Relaxed structures from a DFT study of interstitial O near the interface of Al2O3 on Ga-terminated GaAs(001)

They can include metastable forms and reference structures, such as a clean host or a free molecule. Learned potentials proposed many of the starting structures, and made any amorphous part.

A periodic cell (Al56As48Ga56H2O96), relaxed in r2SCAN:
258
Lattice="11.3358 0 0 0 11.3358 0 -0.0466 0.1965 31.2178" pbc="T T T"
Ga 0.227 0.104 0.204
O 1.741 4.096 0.246
Ga 8.72 8.737 0.164
Ga 2.584 8.856 0.214
Ga 8.163 2.727 0.272
Ga 5.836 5.531 0.334
Ga 5.281 0.478 0.488
Ga 2.896 2.941 0.984
As 9.822 4.272 1.385
As 1.28 7.163 1.444
As 7.12 7.276 1.511
As 9.94 10.293 1.55
As 4.125 10.057 1.704
As 1.391 1.373 1.938
As 6.96 1.451 1.9
As 4.391 4.48 1.962
Ga 0.109 8.83 2.797
Ga 8.387 5.619 2.926
Ga 11.23 2.968 3.007
Ga 2.7 5.865 3.049
Ga 5.633 8.601 3.012
Ga 8.488 0.025 3.197
Ga 2.841 0.034 3.306
Ga 5.661 2.939 3.334
O 9.986 8.342 3.773
As 9.853 1.557 4.519
As 1.335 4.358 4.46
As 4.177 7.226 4.476
As 7.031 9.932 4.544
As 4.206 1.506 4.649
As 7.076 4.362 4.607
As 1.387 9.957 4.571
As 9.541 6.908 4.682
Ga 11.247 0.056 5.897
Ga 5.552 5.765 5.924
Ga 5.641 0.054 5.986
Ga 2.708 2.925 5.959
Ga 8.466 2.92 5.999
Ga 11.301 5.736 5.954
Ga 2.796 8.576 5.979
Ga 8.273 8.467 6.086
As 9.826 9.952 7.315
As 1.297 1.474 7.363
As 7.036 1.499 7.39
As 4.154 4.335 7.352
As 9.863 4.342 7.399
As 1.358 7.168 7.376
As 4.179 10.006 7.399
As 6.868 7.113 7.497
Ga 2.74 0.08 8.793
Ga 5.577 2.914 8.779
Ga 11.237 2.889 8.803
Ga 8.401 5.718 8.819
Ga 2.764 5.752 8.789
Ga 11.255 8.592 8.783
Ga 8.454 11.385 8.763
Ga 5.52 8.593 8.876
As 4.172 1.487 10.195
As 9.831 1.457 10.223
As 1.34 4.32 10.162
As 6.988 4.305 10.24
As 9.821 7.173 10.189
As 1.337 9.992 10.237
As 7.026 10.007 10.191
As 4.119 7.172 10.267
Ga 5.616 0.074 11.605
Ga 8.381 2.839 11.645
Ga 2.731 2.905 11.577
Ga 5.586 5.774 11.639
Ga 11.272 5.752 11.557
Ga 8.415 8.592 11.622
Ga 11.268 0.081 11.664
Ga 2.727 8.582 11.716
As 9.872 4.298 12.926
As 4.123 4.331 12.964
As 6.968 1.441 13.118
As 1.36 1.524 13.057
As 1.29 7.111 13.073
As 6.967 7.242 13.056
As 4.234 10.023 13.054
As 9.855 9.964 13.062
Ga 8.469 5.748 14.246
Ga 2.869 0.157 14.44
Ga 5.468 2.936 14.41
Ga 11.257 2.973 14.442
Ga 2.754 5.688 14.454
Ga 11.28 8.58 14.514
Ga 8.413 11.3 14.507
Ga 5.526 8.597 14.609
As 6.974 4.432 15.577
As 9.854 1.48 15.802
As 9.813 7.031 15.827
As 1.566 9.963 15.779
As 3.984 7.171 15.905
As 4.102 1.638 15.995
As 1.337 4.304 15.96
As 7.069 9.943 16.097
Ga 8.211 2.89 16.886
Ga 0.211 0.189 16.973
Ga 5.607 5.802 17.051
Ga 5.802 0.395 17.223
Ga 0.15 5.976 17.32
Ga 8.196 8.01 17.349
Ga 2.366 2.719 17.605
Ga 2.639 8.575 17.681
O 6.98 1.781 17.885
O 0.893 7.678 17.898
H 5.024 4.731 18.048
O 6.655 7.143 17.952
O 1.275 1.237 18.188
O 8.7 3.697 18.447
O 11.154 10.408 18.426
O 4.31 8.399 18.638
O 4.777 11.23 18.69
Al 11.097 8.702 18.808
O 11.247 5.089 18.924
O 9.422 8.003 18.86
O 2.816 3.887 18.997
O 2.307 9.982 19.216
Al 7.539 2.435 19.497
Al 5.815 7.622 19.538
Al 1.11 11.293 19.555
Al 10.025 3.877 19.671
Al 4.01 9.755 19.782
Al 5.207 0.79 20.106
O 6.389 3.783 20.08
Al 4.385 4.051 20.071
Al 1.382 4.756 20.118
O 4.919 6.065 20.213
O 6.918 0.758 20.314
O 9.13 2.311 20.306
O 0.337 3.171 20.343
O 1.882 6.605 20.272
O 7.34 6.913 20.4
O 6.075 9.31 20.43
Al 8.881 7.688 20.582
O -0.02 8.601 20.584
O 4.351 2.236 20.686
Al 7.237 5.201 20.803
O 10.899 11.286 20.769
O 9.05 4.916 20.856
O 1.858 0.888 20.999
Al 3.465 6.7 21.033
O 8.738 9.368 21.114
O 3.831 8.451 21.158
Al 7.334 10.505 21.197
O 4.279 11.018 21.183
O 3.085 4.661 21.265
Al 9.743 1.134 21.351
Al 0.578 7.078 21.405
Al 10.405 9.806 21.587
Al 0.903 2.216 21.664
O 0.319 5.294 21.652
Al 3.388 1.192 21.822
O 9.894 7.136 22.047
O 8.572 0.248 22.22
Al 5.021 9.286 22.239
Al 10 5.263 22.39
O 6.769 5.214 22.522
O 10.776 1.849 22.619
O 2.174 2.748 22.811
O 6.472 10.337 22.835
O 3.548 6.557 22.907
Al 2.985 4.494 23.024
O 1.057 7.687 23.014
O 6.041 7.879 23.02
O 6.684 2.116 23.253
O 9.032 3.858 23.31
Al 5.397 6.193 23.314
O 10.757 9.695 23.319
O 3.994 0.857 23.457
Al 7.241 3.801 23.503
O 4.637 4.379 23.607
O 3.731 9.411 23.602
Al 7.666 0.355 23.75
Al 10.654 7.62 23.824
Al 2.654 7.924 23.789
Al 9.853 2.463 24.003
O 10.645 5.825 24.025
Al 7.143 8.866 24.072
O 1.499 0.697 24.275
Al 5.345 1.627 24.266
Al 0.386 10.678 24.462
Al 3.086 10.9 24.459
Al 1.552 2.58 24.608
O 2.039 4.451 24.554
O 8.25 10.195 24.556
O 8.782 7.813 24.669
O 8.768 1.402 24.837
O 11.171 3.089 24.96
O 1.764 9.695 25.012
O 5.306 6.291 25.069
O 6.429 0.506 25.205
O 6.825 4.216 25.153
Al 5.013 4.462 25.396
Al 10.883 4.809 25.401
O 4.692 2.656 25.508
O 2.336 7.189 25.467
Al 9.485 9.39 25.492
O 11.024 8.171 25.569
O 6.12 8.961 25.609
O 10.609 10.785 25.809
O 3.994 11.401 25.939
Al 2.258 5.467 26.016
Al 1.34 8.467 26.227
O 9.402 5.133 26.331
Al 5.864 7.34 26.331
Al 7.802 1.162 26.417
O 2.048 2.32 26.366
Al 5.659 10.529 26.362
Al 8.974 7.104 26.495
Al 3.72 1.741 26.6
O 3.77 4.871 26.646
Al 7.612 4.576 26.709
O 0.639 5.241 26.738
O 7.349 6.509 26.805
O 7.936 2.791 27.044
O 8.881 8.916 27.084
Al 10.554 11.098 27.536
O 4.629 7.239 27.582
O 6.692 11.501 27.607
O 2.104 9.024 27.744
O 9.091 0.693 27.797
Al 0.881 2.31 27.763
O 6.067 4.534 27.804
O 4.848 9.846 27.841
O 0.727 0.559 27.975
O 10.691 3.167 27.984
O 9.953 6.924 27.993
Al 10.41 5.181 28.099
O 4.384 1.703 28.211
Al 4.528 5.546 28.263
Al 9.033 2.657 28.433
Al 3.763 8.548 28.38
O 11.022 9.711 28.497
O 8.649 4.517 28.758
Al 9.664 8.56 28.755
Al 4.858 11.33 28.757
Al 1.447 10.372 28.89
O 1.886 2.855 29.104
O 3.055 5.396 29.125
Al 7.709 11.455 29.212
Al 6.971 4.862 29.296
O 3.046 11.315 29.263
Al 3.166 1.741 29.524
O 0.111 5.353 29.581
O 5.714 6.049 29.736
O 8.433 9.836 29.686
Al 1.728 4.588 29.788
O 8.308 1.841 29.883
O 3.532 8.507 30.059
O 6.026 11.459 30.081
H 11.024 1.201 30.261
O 9.806 7.739 30.466
O 1.197 10.203 30.681
O 6.917 4.221 30.931
O 3.956 1.985 31.055
Ga 10.862 6.268 31.135

A periodic cell (Al56As48Ga56H2O96, charge -1, net moment 1 μB), relaxed in r2SCAN:
258
Lattice="11.3358 0 0 0 11.3358 0 -0.0466 0.1965 31.2178" pbc="T T T"
O 1.809 4.051 0.184
Ga 8.724 8.701 0.181
Ga 2.642 8.836 0.217
Ga 8.209 2.765 0.27
Ga 5.848 5.518 0.334
Ga 0.172 11.272 0.329
Ga 5.287 0.478 0.497
Ga 2.914 2.897 0.983
As 1.497 6.878 1.167
As 9.841 4.335 1.395
As 7.09 7.3 1.494
As 4.106 10.09 1.733
As 9.85 10.176 1.745
As 1.354 1.366 1.929
As 6.96 1.513 1.874
As 4.434 4.421 1.955
O 0.147 7.468 2.144
Ga 8.485 5.801 2.945
Ga 11.227 2.997 3.008
Ga 2.78 5.819 3.025
Ga 5.619 8.636 3.021
Ga 8.416 0.125 3.216
Ga 2.79 0.056 3.322
Ga 11.042 8.765 3.332
Ga 5.727 2.983 3.37
As 1.314 4.423 4.446
As 9.844 1.61 4.536
As 4.166 7.26 4.477
As 4.193 1.557 4.642
As 7.142 4.476 4.595
As 9.72 7.187 4.607
As 6.984 10.014 4.552
As 1.334 10.003 4.659
Ga 2.708 3.008 5.946
Ga 5.577 5.829 5.923
Ga 11.248 5.807 5.935
Ga 5.606 0.117 6.011
Ga 11.24 0.159 5.975
Ga 8.468 2.993 6.01
Ga 2.776 8.592 6.012
Ga 8.339 8.592 6.024
As 4.171 4.398 7.347
As 1.328 1.562 7.381
As 7.03 1.558 7.392
As 9.876 4.391 7.408
As 1.334 7.19 7.392
As 6.938 7.201 7.432
As 4.176 10.037 7.405
As 9.827 10.038 7.362
Ga 2.742 0.121 8.797
Ga 8.441 0.12 8.79
Ga 5.573 2.965 8.783
Ga 11.249 2.95 8.818
Ga 2.767 5.791 8.794
Ga 8.407 5.779 8.802
Ga 5.561 8.63 8.849
Ga 11.251 8.634 8.798
As 4.178 1.526 10.204
As 9.843 1.512 10.228
As 1.35 4.367 10.184
As 6.993 4.364 10.224
As 4.142 7.218 10.244
As 9.822 7.212 10.203
As 1.341 10.039 10.236
As 7.026 10.051 10.203
Ga 5.612 0.108 11.621
Ga 2.731 2.934 11.59
Ga 8.373 2.884 11.632
Ga 5.585 5.81 11.63
Ga 11.267 5.787 11.575
Ga 8.412 8.625 11.633
Ga 11.264 0.116 11.663
Ga 2.738 8.617 11.697
As 9.866 4.325 12.939
As 4.129 4.364 12.965
As 1.356 1.549 13.067
As 6.975 1.48 13.113
As 1.302 7.151 13.065
As 6.962 7.267 13.064
As 4.233 10.047 13.066
As 9.858 9.995 13.066
Ga 8.464 5.773 14.257
Ga 2.864 0.178 14.448
Ga 5.457 2.947 14.405
Ga 11.249 2.993 14.45
Ga 2.736 5.704 14.445
Ga 11.279 8.599 14.508
Ga 8.394 11.315 14.501
Ga 5.528 8.62 14.617
As 6.965 4.442 15.579
As 9.846 1.488 15.803
As 9.818 7.051 15.832
As 1.561 9.976 15.784
As 3.984 7.175 15.901
As 4.094 1.658 16.003
As 1.342 4.312 15.963
As 7.074 9.953 16.109
Ga 8.197 2.891 16.883
Ga 0.188 0.184 16.98
Ga 5.592 5.793 17.055
Ga 5.787 0.397 17.208
Ga 0.145 5.971 17.309
Ga 8.186 8.003 17.362
Ga 2.346 2.708 17.616
Ga 2.642 8.558 17.658
O 6.965 1.784 17.891
O 0.9 7.666 17.903
O 6.647 7.117 17.97
H 5 4.722 18.057
O 1.24 1.226 18.211
O 11.138 10.388 18.43
O 8.688 3.692 18.452
O 4.307 8.389 18.647
O 4.772 11.216 18.687
Al 11.1 8.683 18.81
O 11.24 5.083 18.922
O 9.433 7.97 18.878
O 2.793 3.888 19.015
O 2.297 9.971 19.22
Al 7.534 2.433 19.494
Al 5.81 7.614 19.54
Al 1.098 11.276 19.553
Al 10.018 3.874 19.667
Al 3.994 9.745 19.779
Al 5.205 0.777 20.096
O 6.383 3.775 20.087
Al 4.379 4.043 20.064
Al 1.375 4.748 20.107
O 4.925 6.057 20.223
O 6.916 0.746 20.317
O 9.121 2.307 20.311
O 0.326 3.166 20.347
O 1.886 6.593 20.275
O 7.335 6.912 20.416
O 6.072 9.299 20.446
Al 8.879 7.675 20.586
O -0.009 8.596 20.592
O 4.347 2.223 20.678
Al 7.227 5.198 20.803
O 10.893 11.275 20.771
O 9.043 4.914 20.856
O 1.853 0.873 21.001
Al 3.468 6.684 21.038
O 8.738 9.358 21.117
O 3.823 8.439 21.164
Al 7.334 10.495 21.196
O 4.279 11.007 21.183
Al 9.739 1.124 21.345
O 3.097 4.658 21.275
Al 0.585 7.072 21.403
O 0.316 5.29 21.647
Al 10.406 9.794 21.587
Al 0.901 2.204 21.656
Al 3.388 1.179 21.815
O 9.893 7.132 22.051
O 8.572 0.238 22.221
Al 5.024 9.275 22.229
Al 9.999 5.258 22.382
O 6.769 5.204 22.526
O 10.775 1.834 22.613
O 2.174 2.735 22.805
O 6.475 10.326 22.841
O 3.555 6.545 22.916
Al 2.993 4.477 23.026
O 1.063 7.677 23.016
O 6.041 7.869 23.025
O 6.688 2.106 23.255
O 9.036 3.846 23.308
Al 5.4 6.182 23.317
O 10.757 9.679 23.323
O 3.993 0.852 23.454
Al 7.245 3.791 23.502
O 4.641 4.36 23.619
O 3.732 9.401 23.601
Al 7.666 0.342 23.748
Al 10.658 7.614 23.819
Al 2.66 7.912 23.79
Al 9.852 2.445 23.994
O 10.647 5.819 24.014
Al 7.142 8.861 24.071
O 1.499 0.675 24.262
Al 5.347 1.617 24.266
O 2.035 4.435 24.548
Al 0.388 10.658 24.467
Al 3.088 10.888 24.452
Al 1.554 2.558 24.593
O 8.254 10.185 24.561
O 8.784 7.803 24.674
O 8.773 1.383 24.834
O 11.175 3.068 24.944
O 1.769 9.683 25.024
O 5.318 6.275 25.072
O 6.43 0.492 25.202
O 6.836 4.204 25.152
Al 5.027 4.445 25.405
Al 10.89 4.788 25.372
O 4.703 2.638 25.52
O 2.337 7.176 25.469
Al 9.487 9.377 25.497
O 11.027 8.159 25.569
O 6.127 8.951 25.612
O 10.615 10.771 25.819
O 3.996 11.385 25.928
Al 2.257 5.452 26.009
Al 1.342 8.452 26.236
O 2.047 2.285 26.349
O 9.409 5.112 26.307
Al 5.879 7.327 26.328
Al 7.805 1.132 26.413
Al 5.663 10.521 26.364
Al 8.981 7.09 26.489
Al 3.722 1.715 26.597
O 3.766 4.853 26.635
Al 7.623 4.553 26.713
O 0.635 5.217 26.715
O 7.36 6.493 26.811
O 7.922 2.76 27.033
O 8.886 8.901 27.091
Al 10.554 11.074 27.549
O 4.639 7.229 27.569
O 6.712 11.471 27.604
Al 0.873 2.277 27.739
O 9.096 0.677 27.8
O 6.052 4.521 27.783
O 2.102 8.993 27.763
O 4.841 9.837 27.828
O 10.677 3.124 27.941
O 0.722 0.535 28.003
Al 10.407 5.145 28.043
O 9.963 6.899 27.982
O 4.372 1.655 28.212
Al 4.515 5.539 28.248
Al 9.025 2.628 28.415
Al 3.772 8.53 28.374
O 11.027 9.682 28.499
O 8.627 4.501 28.702
Al 9.67 8.535 28.759
Al 4.835 11.289 28.786
Al 1.433 10.338 28.924
O 1.891 2.83 29.063
O 3.008 5.439 29.064
Al 7.711 11.443 29.221
Al 6.957 4.851 29.274
O 3.027 11.285 29.29
Al 3.151 1.711 29.522
O 0.097 5.253 29.511
Al 1.732 4.553 29.734
O 5.679 6.013 29.728
O 8.457 9.838 29.712
O 8.306 1.844 29.88
O 3.626 8.547 30.058
O 6.026 11.438 30.086
H 10.841 0.955 30.379
O 9.816 7.722 30.454
O 1.191 10.129 30.714
O 6.95 4.241 30.914
O 3.965 1.97 31.036
Ga 10.873 6.209 31.04

A periodic cell (Al56As48Ga56H2O96, charge -2), relaxed in r2SCAN:
258
Lattice="11.3358 0 0 0 11.3358 0 -0.0466 0.1965 31.2178" pbc="T T T"
O 1.817 4.04 0.174
Ga 8.726 8.712 0.171
Ga 2.648 8.848 0.223
Ga 8.23 2.772 0.27
Ga 5.862 5.519 0.341
Ga 0.181 11.279 0.334
Ga 5.294 0.489 0.5
Ga 2.922 2.9 0.989
As 1.516 6.88 1.155
As 9.862 4.337 1.388
As 7.105 7.305 1.491
As 4.118 10.101 1.734
As 9.857 10.182 1.742
As 1.371 1.363 1.937
As 6.972 1.521 1.869
As 4.439 4.429 1.959
O 0.151 7.472 2.116
Ga 8.5 5.797 2.939
Ga 11.23 2.987 3.007
Ga 2.789 5.839 3.031
Ga 5.622 8.631 3.014
Ga 8.426 0.132 3.216
Ga 2.804 0.054 3.329
Ga 11.055 8.759 3.321
Ga 5.736 2.988 3.371
As 1.326 4.424 4.437
As 9.856 1.606 4.547
As 4.182 7.264 4.492
As 6.994 10.013 4.541
As 4.206 1.558 4.644
As 7.154 4.476 4.599
As 9.733 7.188 4.603
As 1.343 9.996 4.658
Ga 2.714 3.012 5.942
Ga 5.584 5.822 5.927
Ga 11.258 5.801 5.931
Ga 5.618 0.112 6.009
Ga 11.244 0.145 5.979
Ga 8.473 2.986 6.014
Ga 2.779 8.585 6.019
Ga 8.348 8.593 6.017
As 1.337 1.56 7.37
As 7.036 1.552 7.399
As 4.177 4.393 7.355
As 9.884 4.389 7.405
As 1.337 7.183 7.398
As 6.947 7.201 7.423
As 4.184 10.035 7.402
As 9.834 10.028 7.369
Ga 2.747 0.119 8.792
Ga 8.446 0.11 8.793
Ga 11.257 2.943 8.811
Ga 5.572 2.954 8.788
Ga 2.769 5.783 8.798
Ga 8.412 5.777 8.798
Ga 5.568 8.625 8.844
Ga 11.25 8.62 8.806
As 4.181 1.516 10.214
As 9.851 1.505 10.223
As 1.349 4.359 10.19
As 6.996 4.362 10.216
As 4.148 7.213 10.24
As 9.824 7.2 10.218
As 1.346 10.036 10.229
As 7.029 10.042 10.211
Ga 5.61 0.093 11.631
Ga 2.728 2.922 11.594
Ga 8.369 2.872 11.619
Ga 5.585 5.801 11.625
Ga 11.262 5.769 11.587
Ga 8.409 8.612 11.641
Ga 11.265 0.105 11.659
Ga 2.738 8.61 11.689
As 9.857 4.307 12.95
As 4.127 4.357 12.964
As 1.35 1.536 13.073
As 6.979 1.475 13.108
As 1.304 7.147 13.06
As 6.956 7.254 13.074
As 4.229 10.03 13.078
As 9.858 9.987 13.068
Ga 8.458 5.759 14.266
Ga 5.446 2.926 14.396
Ga 2.72 5.686 14.437
Ga 2.863 0.169 14.453
Ga 11.241 2.977 14.456
Ga 11.275 8.584 14.504
Ga 8.378 11.296 14.496
Ga 5.526 8.607 14.627
As 6.952 4.423 15.581
As 9.835 1.466 15.805
As 9.814 7.042 15.836
As 1.554 9.966 15.788
As 3.98 7.146 15.902
As 4.084 1.654 16.009
As 1.338 4.297 15.964
As 7.073 9.938 16.121
Ga 8.187 2.872 16.88
Ga 0.17 0.163 16.989
Ga 5.578 5.759 17.065
Ga 5.776 0.385 17.195
Ga 0.139 5.954 17.3
Ga 8.175 7.979 17.376
Ga 2.325 2.689 17.63
Ga 2.643 8.529 17.637
O 6.951 1.775 17.898
O 0.903 7.644 17.907
O 6.634 7.076 17.985
H 4.982 4.684 18.076
O 1.205 1.208 18.232
O 11.121 10.362 18.438
O 8.682 3.676 18.453
O 4.301 8.379 18.65
O 4.764 11.199 18.682
Al 11.102 8.658 18.813
O 11.232 5.072 18.922
O 9.443 7.93 18.894
O 2.768 3.886 19.03
O 2.283 9.963 19.229
Al 7.528 2.43 19.494
Al 5.802 7.605 19.54
Al 1.083 11.259 19.558
Al 10.009 3.869 19.666
Al 3.977 9.738 19.772
Al 5.203 0.766 20.083
O 6.381 3.769 20.095
Al 4.371 4.04 20.053
Al 1.365 4.742 20.101
O 4.925 6.053 20.227
O 6.912 0.736 20.319
O 9.111 2.307 20.323
O 1.886 6.583 20.279
O 0.314 3.161 20.358
O 7.327 6.911 20.429
O 6.07 9.29 20.453
Al 8.876 7.663 20.591
O -0.002 8.591 20.598
O 4.343 2.212 20.666
Al 7.218 5.196 20.804
O 10.886 11.27 20.773
O 9.037 4.916 20.856
O 1.847 0.864 21.011
Al 3.467 6.673 21.042
O 8.736 9.35 21.116
O 3.817 8.431 21.166
Al 7.331 10.488 21.193
O 4.277 10.998 21.18
Al 9.736 1.121 21.347
O 3.108 4.657 21.284
Al 0.59 7.068 21.404
O 0.313 5.289 21.647
Al 10.403 9.786 21.583
Al 0.9 2.199 21.66
Al 3.39 1.168 21.805
O 9.891 7.131 22.058
O 8.569 0.232 22.22
Al 5.023 9.272 22.22
Al 9.997 5.257 22.38
O 6.767 5.204 22.53
O 10.774 1.824 22.618
O 2.167 2.739 22.808
O 6.473 10.323 22.841
O 3.556 6.544 22.923
Al 2.996 4.475 23.031
O 1.064 7.674 23.018
O 6.038 7.868 23.028
O 6.687 2.109 23.253
O 9.037 3.846 23.307
Al 5.399 6.181 23.322
O 10.756 9.677 23.32
O 3.993 0.856 23.449
Al 7.246 3.792 23.504
O 4.642 4.358 23.628
O 3.732 9.403 23.597
Al 7.662 0.342 23.744
Al 10.657 7.612 23.817
Al 2.661 7.913 23.79
Al 9.852 2.444 23.992
O 10.648 5.817 24.012
Al 7.137 8.865 24.069
O 1.5 0.675 24.259
Al 5.345 1.621 24.263
Al 3.089 10.889 24.448
Al 0.39 10.658 24.46
Al 1.554 2.56 24.591
O 2.034 4.438 24.55
O 8.252 10.186 24.559
O 8.785 7.804 24.669
O 8.771 1.383 24.829
O 11.175 3.068 24.943
O 1.769 9.684 25.02
O 5.32 6.277 25.076
O 6.427 0.494 25.195
O 6.842 4.209 25.153
Al 5.033 4.446 25.414
Al 10.893 4.789 25.37
O 4.707 2.639 25.524
O 2.339 7.179 25.471
Al 9.488 9.38 25.49
O 11.028 8.161 25.565
O 6.126 8.955 25.612
O 10.616 10.774 25.81
O 3.995 11.387 25.923
Al 2.259 5.455 26.011
Al 1.341 8.455 26.235
O 2.049 2.287 26.344
O 9.412 5.116 26.3
Al 5.882 7.331 26.329
Al 7.808 1.133 26.408
Al 5.665 10.527 26.365
Al 8.983 7.094 26.483
Al 3.722 1.715 26.597
O 3.767 4.856 26.636
Al 7.629 4.556 26.717
O 0.636 5.22 26.711
O 7.363 6.498 26.809
O 7.921 2.762 27.025
O 8.886 8.905 27.083
Al 10.558 11.082 27.54
O 4.643 7.235 27.57
O 6.722 11.472 27.593
Al 0.874 2.283 27.735
O 9.104 0.688 27.785
O 6.05 4.526 27.776
O 2.104 8.998 27.76
O 4.839 9.845 27.826
O 10.677 3.129 27.932
O 0.724 0.542 27.996
Al 10.41 5.151 28.038
O 9.968 6.906 27.971
O 4.373 1.653 28.21
Al 4.514 5.546 28.251
Al 9.025 2.628 28.407
Al 3.772 8.535 28.373
O 11.031 9.687 28.483
O 8.62 4.506 28.683
Al 9.669 8.545 28.751
Al 4.821 11.287 28.797
Al 1.431 10.342 28.925
O 1.898 2.842 29.049
O 2.998 5.46 29.052
Al 7.708 11.452 29.218
Al 6.954 4.849 29.273
O 3.019 11.296 29.29
Al 3.152 1.723 29.523
O 0.099 5.256 29.499
Al 1.732 4.563 29.73
O 5.673 6.005 29.729
O 8.46 9.855 29.697
O 8.304 1.846 29.868
O 3.632 8.571 30.055
O 6.026 11.443 30.081
H 10.856 0.965 30.38
O 9.817 7.742 30.434
O 1.19 10.13 30.71
O 6.958 4.24 30.91
O 3.975 1.983 31.029
Ga 10.871 6.226 31.03
